Ge2STe (space group Cm) (+2% biaxial strain in the (001) plane, other dimensions held) was studied in DFT (PBE), where its effective mass of electrons equals 0.22 m0.